[rev-vdW-DF2] KFe2As2 (I4/mmm, No. 139): total magnetic moment per atom = 0.30 μB per atom